DFT results

We ran PBEsol+D3(BJ) on B6O (space group R-3m) (remark: doubtful) and found that its hole mass (harmonic mean over directions) is 0.545 m_e.
When ordered Sn₀.₅Si₀.₅O₂ (space group Cmmm) is calculated with PW91+U, the shear modulus (Hill average) is 123.3 GPa and the Young's modulus (Hill average) is 312.7 GPa.
We ran r2SCAN on PbSi₄Ge₅ (space group I4̄m2) and found that its calculated band gap is 0.21 eV.
We ran r2SCAN on Na2CO3 (space group P63/mmc) (+1.5% biaxial strain in the (0001) plane) and found that its hole mass (harmonic mean over directions) is 2.205 m_e.